Simulation summary

rev-vdW-DF2 run on reaction SiH2Cl2* → SiHCl2* + H* on Ni/Si-terminated NiSi(111) precovered with 1.9 acac per nm², 1.54 nm² cell, acac: acetylacetonate (remark: this method missed its lab check on clean surfaces' barriers; it binds differently on the clean surface; the clean surface's cell may differ in width) finished: difference in gas-referenced transition-state energy between the covered and clean surfaces (covered − clean) = -0.28 eV
scalar-relativistic r2SCAN run on single gas-phase pair of neutral Si and Cs atoms, energies in the center-of-mass system, classical scattering by the repulsive branch of the lowest state identified (remark: not checked against measurements) finished: MTCS at 100 eV = 4.70 Å², MTCS at 300 eV = 2.64 Å², MTCS at 1000 eV = 1.29 Å², MTCS at 3000 eV = 0.609 Å²
r2SCAN+rVV10 run on slab model of the orthorhombic Pca21 HfO2 (001) surface (free-standing, 6 cation layers), polar direction c, 1×2 lateral cell, positive face capped with 2 OH⁻ and negative face with 2 H⁺, 2 Nd atoms on the Hf sublattice and 1 vacant O site per 52 Å² cell, dopants confined to the outermost cation layer of the negative-polarity face (remark: not checked against measurements) finished: effective coordination number averaged over Nd sites = 5.2, average bond length around neodymium = 2.349 Å, average Bader charge of Nd = 2.19 e, distance between the two closest Nd atoms = 5.02 Å, minimum distance r_min from Nd to the O vacancy site = 1.89 Å, average change in bond vectors far from the dopants = 0.02 Å
r²SCAN run on 4H-SiC (space group P63mc, hexagonal), (Cl_C + C_Si) complex, 4H polytype, charge +3, Cs symmetry, local vibrational mode: the highest of 4 (remark: may lie within the host's longitudinal optical band) finished: harmonic vibrational frequency = 1006 cm-1, harmonic vibrational wavenumber after ¹²C → ¹³C isotopic substitution of the defect's C = 986 cm-1
r2SCAN + transition-state theory with a kT/h prefactor run on O vacancy near the amorphous HfO2/amorphous In3GaZn2O8 interface, 6.4 Å into the amorphous In3GaZn2O8 from interface 1, total charge +2, reaction: H in the O vacancy + H on a nearby anion → the vacancy + H2 (remark: one path at one site in one model; an end point may not be fully relaxed; the reactants have a lower arrangement; not checked against measurements) finished: log10 of the forward rate constant (s⁻¹) from the ZPE-corrected barrier at 125 °C = -2.3, log10 of the forward rate constant (s⁻¹) from the ZPE-corrected barrier at 400 °C = 4.1
CCSD(T)//ωB97X-D3(BJ) run on gas-phase dissociation SbCl2(OMe) → SbCl2 + OCH3 (remark: not checked against measurements) finished: D_0 = 3.22 eV
GGA-PBEsol run on Pt3Tl2 (space group P63/mmc), r2SCAN structure finished: ρλ along the a axis at constant λ = 77.5 ×10⁻¹⁶ Ω m², product of bulk resistivity and electron mean free path for current along c, with constant mean free path = 87.5 ×10⁻¹⁶ Ω m², ρ·λ (constant-MFP model, with ρ taken as 3/Tr σ) = 80.6 ×10⁻¹⁶ Ω m²
PBE0-D3(BJ) run on gaseous [AlMe2(OtBu)]2 finished: permanent dipole moment = 0.01 D, HOMO level = -6.85 eV, computed HOMO–LUMO gap = 6.53 eV, ZPE correction to the electronic energy = 1045.1 kJ/mol, standard entropy S° at 298 K = 670 J/(mol K), harmonic wavenumber of the strongest infrared band = 970 cm-1
ωB97M-V//ωB97X-D3(BJ) run on gas-phase ion-pair formation e⁻ + SiF3(dmae) → SiF2(dmae)⁺ + F⁻ + e⁻, dmae: 2-dimethylaminoethoxo (remark: not checked against measurements) finished: thermochemical onset at 0 K = 8.25 eV
B3LYP-D4/C-PCM run on the third transition state in the aqueous cleavage of the Si-N bond of Si(OH)3-NH2 (a cluster model of silicon nitride) by water (helped by H3PO4), 3 further explicit waters, etchant at 1 mol/L, associative path; at this point: Si-N breaks finished: Si-N bond distance (bond to the leaving group) = 2.507 Å, modulus of the imaginary frequency ω_i = 112 cm-1
PW6B95-D3(BJ)//ωB97X-D3(BJ) run on gas-phase abstraction Ta((CH3)3CN)(N(CH3)2)3 + H → Ta(CH3C(CH2)(CH3)N)(N(CH3)2)3 + H2 (remark: the same calculation in ωB97M-V missed its lab check on activation energies) finished: activation enthalpy at 298 K relative to the separated reactants on the doublet surface = 32.9 kJ/mol
r2SCAN+rVV10 run on MoF6/anatase-TiO2(101), clean surface, coverage 0.86 per nm², reacted: split into MoF5 (on O and Ti) and F (on Ti), 1 Mo-F bond opened (remark: not checked against measurements; other products may be lower) finished: adsorption energy of the reacted state relative to the gas-phase molecule (negative if exothermic) = -2.15 eV
transition-state theory on rev-vdW-DF2//r2SCAN+rVV10 (no better than guessing on published processes) run on bare W(110) vs. amorphous Si3N4, NH2 and NH densities 4.3 and 4.3 nm⁻², initial uptake of MoCl5 after the inhibitor aniline (100 Pa; a layer with a one-molecule gap in each cell wherever it stays), p_precursor = 10 Pa (remark: this method missed its lab check on sticking probabilities; first steps on ideal surfaces, not a film's selectivity; one patch of a glass that a learned potential made; the limits are for a further step that takes 1 s or no time; the slab has a lower form; this approach missed its lab check on selectivity; uptake on Si3N4 may be too high; uptake on W(110) may be too high) finished: minimum log10 ratio of the uptake rate on W(110) to that on Si3N4 at 550 °C = 0.4, upper estimate of log10 of the uptake rate on W(110) relative to Si3N4 at 550 °C = 1.4
BEEF-vdW on rescaled rev-vdW-DF2 geometries run on single fluorine solute atom on a substitutional site 2.2 Å below the (110) surface of tungsten (remark: the same calculation in rev-vdW-DF2 missed its lab check on pure metals) finished: F_W defect formation energy with chemical potentials fixed by gas-phase HF minus ½ H2 for F and the elemental solid for W = 4.33 eV, segregation energy relative to the equivalent site 4.4 Å below the surface (negative if this site is favored) = -0.56 eV
ωB97M-V//r2SCAN+rVV10 run on Hf(NMe2)4 adsorbed on AlN(0001), with NH2 on three in four of the top Al atoms and NH3 on the rest, non-dissociative adsorption, θ = 1.00 nm⁻² (remark: not checked against measurements; the slab has an unscreened polarization field) finished: adsorbate binding energy E_b (more negative = stronger binding) = -0.86 eV
r2SCAN+rVV10 run on restructured a-Ta2O5 with OH groups after adsorption of 3.1 HF molecules per nm², 1.27 nm² surface cell (remark: one patch of a glass that a learned potential made) finished: mean net atomic charge (Bader) of added F with 1 Ta neighbours = -0.71 e, mean F-Ta bond distance for added F coordinated to 1 Ta = 1.926 Å